Simulation summary

With r²SCAN, we obtain for Ge4Ru4Sr3 in I-43m a DOS at the Fermi level of 0.37 per eV per atom.
Calculations on GaSn4 in C2/m with r²SCAN yield an electron occupation of the 4s subshell per gallium atom of 1.4, a mean energy of the filled gallium 4s states measured from the Fermi level of -5.28 eV, an electron occupation of the 4p subshell per gallium atom of 1.8, a mean energy of the filled gallium 4p states measured from the Fermi level of -4.14 eV, an electron occupation of the 5s subshell per tin atom of 1.6 and a mean energy of the filled tin 5s states measured from the Fermi level of -6.60 eV.
Calculations on Mg2VIr3 in Cmmm with r²SCAN yield an elastic stiffness constant C44 of 124 GPa, an elastic stiffness constant C55 of 125 GPa and an elastic stiffness constant C66 of 79.6 GPa.
Calculations on Co3PtSe8 in C2/m with r2SCAN+rVV10 yield an electron occupation of the 3d subshell per cobalt atom of 7.7, a mean energy of the filled cobalt 3d states measured from the Fermi level of -1.59 eV, an electron occupation of the 5d subshell per platinum atom of 8.4, a mean energy of the filled platinum 5d states measured from the Fermi level of -4.00 eV, an electron occupation of the 4p subshell per selenium atom of 4.3 and a mean energy of the filled selenium 4p states measured from the Fermi level of -3.41 eV.
Calculations on CaLa3Se4 in Cmmm with r2SCAN+rVV10 yield an elastic stiffness constant C44 of 21.8 GPa, an elastic stiffness constant C55 of 77.1 GPa and an elastic stiffness constant C66 of 21.5 GPa.
With HSE, we obtain for AuCu4Sb3Sr2 in P-4m2 a computed band gap with SOC of 0.00 eV.
Calculations on BaAg5S4 in P-1 with r2SCAN+rVV10 yield a bulk modulus of 23.7 GPa.
With r²SCAN, we obtain for CuS4Sn2 in Fd-3m a ratio of absorption cross-section to particle volume for a small sphere suspended in water at wavelengths of 400 to 700 nm of 8.8 μm²/μm³ and a ratio of absorption cross-section to particle volume for a small sphere suspended in water at wavelengths of 700 to 1350 nm of 6.5 μm²/μm³.